According to scalar-relativistic r2SCAN, a single gas-phase pair of neutral Cl and W atoms (lowest-lying state found, measured from the free-atom dissociation limit) (remark: not checked against measurements) has an interaction energy (0.7 Å apart) of 554.7 eV, an interaction energy (0.8 Å apart) of 338.8 eV and an interaction energy (0.9 Å apart) of 209.1 eV.
At the transition-state theory on PBEsol with r2SCAN+rVV10's prefactor level, a single molybdenum adatom at a close-packed step of Cu(100) (remark: the same calculation in r2SCAN+rVV10 missed its lab check on barriers; the adatom is metastable, as it's lower once it enters or rearranges the surface; the prefactor is assumed, and may be tenfold off) shows a rate per path of descending the step by exchange (25 °C) of 460000 s⁻¹, a rate per path of descending the step by exchange (100 °C) of 1.1e+07 s⁻¹, a rate per path of descending the step by exchange (250 °C) of 3.7e+08 s⁻¹ and a rate per path of descending the step by exchange (400 °C) of 2.7e+09 s⁻¹.
According to LAK ΔSCF on r2SCAN geometries, an O atom (neighbours Ga at 1.85 Å (which has 4 O), Ga at 1.88 Å (4 O), In at 2.23 Å (5 O); 2.75 Å from the defect) at interstitial H (charge -1; as H on metal; nearest metals In at 1.7 Å, Ga at 2.7 Å, Zn at 3.0 Å, Zn at 3.3 Å and Ga at 3.5 Å) in low-density amorphous structure of InGaZnO4 at 5.24 grams per cubic centimetre (remark: not checked against measurements; a learned potential made the glass; usually not the lowest form at this charge; without the cell's charged background, about 0.2 eV higher per unit of positive charge) has a core-level O 1s binding-energy shift (relative to its element's mean in the defect-free film) of 0.50 eV.
According to HSE06, interstitial copper next to aluminum at the silicon position (Cu_i–Al_Si) in quartz (SiO2) [#154] (charge +1, spin 1/2, about C1 symmetry, nucleus: O with 1 Si at 1.64 Å, 1 Al at 1.81 Å and 1 Cu at 1.99 Å, 1.99 Å from the atom with the most spin) has a principal ¹⁷O hyperfine value (smallest in size) of -30.4 MHz, a principal ¹⁷O hyperfine value (middle in size) of -30.5 MHz, a principal ¹⁷O hyperfine value (largest in size) of -73.2 MHz and a core-polarization part of the isotropic ¹⁷O hyperfine coupling of 10.7 MHz.
At the harmonic transition-state theory on RPBE//rev-vdW-DF2 level, the reaction Ru(EtCp)(dmpd)* → Ru(EtCp)* + dmpd* on Ru(0001) precovered with 5.0 H per nm² (1.59 nm² cell, dmpd: 2,4-dimethylpentadienyl) (remark: the search may have missed a lower arrangement of the layer; DFT didn't follow the whole path; may be too fast, as any rise to the separated fragments isn't counted; the reactant is unbound in this method, so this means little) shows a log10 of the forward rate constant in s⁻¹ (200 °C) of 1.0, a log10 of the forward rate constant in s⁻¹ (300 °C) of 3.1 and a log10 of the forward rate constant in s⁻¹ (400 °C) of 4.6.
According to transition-state theory on HSE06-D3(BJ)//r2SCAN+rVV10, MoO2Br2 adsorbed on a full inhibitor layer of acetylacetone (enol) (bound by Hacac + OH* → C5H7O2* + H2O; 3.6 per nm²), less one molecule per cell, on a-Al2O3 slab with 7.2 surface OH per nm² (1.11 nm² supercell, gas pressure 10 Pa) (remark: not checked against measurements; one patch of a glass that a learned potential made; the slab has a lower form; with estimated vibrations) has a log10 of the equilibrium fractional coverage by the intact molecule, ignoring reactions (400 °C) of -4.8.
At the r2SCAN molecular dynamics level, one impact of a neutral 15 eV Ar atom on monoclinic HfO2(-111) after fluorination to a coverage of 18.3 F/nm² (projectile launched perpendicular to the surface, aimed to miss fluorine at height 1.0 Å by 1.14 Å and hafnium at depth 0.5 Å by 1.30 Å, 0 K substrate, negative depths lie above the highest host atom) (remark: one trajectory, not a mean) shows a distance from the projectile to its nearest atom (at 82.1 fs) of 2.49 Å, a distance from the projectile to its nearest atom (at 127.1 fs) of 2.79 Å, a distance from the projectile to its nearest atom (at 145.1 fs) of 2.94 Å, a distance from the projectile to its nearest atom (at 163.1 fs) of 3.04 Å and a distance from the projectile to its nearest atom (at 199.1 fs) of 3.60 Å.
At the PBEsol ΔSCF on r2SCAN geometries level, an O atom (bonded to 3 Al at 1.76 to 2.13 Å; 3.8 Å into the amorphous Al2O3 from the electrode's outer plane) in a stack of amorphous Al2O3 film with TiN(001) top and bottom electrodes and 5.2 × 10¹⁴ cm⁻² of extra oxygen (remark: atoms' shifts narrowly missed their lab check; one small model of the interface; the stack has a lower, rebuilt form; the oxide's binding energies are probably too high) shows a core-level O 1s binding energy (from the Fermi level, calibrated to one measured line) of 530.62 eV.
According to r2SCAN, interstitial fluorine next to a gold substitutional (F_i–Au_Si) in c-Si (net magnetization 1 μB (q = +1), 2 μB (q = 0)) (remark: it has rearranged away from the named sites; the spin is unsure) has a mass-weighted displacement ΔQ between the charge states (+1/0) of 2.50 amu^½ Å and a largest displacement of an atom between the charge states (+1/0) of 0.25 Å.
At the r2SCAN+SOC level, SrIrIn4 [#51] (relaxed using the r2SCAN functional, b the shortest axis and a the longest) shows a mean Fermi velocity of 6.77 ×10⁵ m/s.
At the ωB97M-V//ωB97X-D3(BJ) level, dissociative electron ionisation of isolated Ga(NH2) (products: Ga⁺, NH2, 2 e⁻) (remark: not checked against measurements) shows a thermochemical threshold energy at 0 K of 9.58 eV.
According to optB88-vdW//rev-vdW-DF2, the reaction cyclo[CH2CH2CHCHCH]* → CpH* + H* on N-terminated ε-TaN(10-11) (remark: the same calculation in rev-vdW-DF2 missed its lab check; the barrier may be too low, as DFT didn't follow the whole path) has an activation barrier from the adsorbed reactant of 0.81 eV.